Computed values

Ta(OEt)5 adsorbed on α-cristobalite SiO2(101) with 4.9 single silanols per nm², undissociated, 0.61 molecules/nm² / RPBE-D3//r²SCAN+rVV10 (remark: the same calculation in r2SCAN+rVV10 missed its lab check; counts from the monomer, though the vapour can be largely dimers) / ΔE$_{ads}$ (negative means binding) -1.27 eV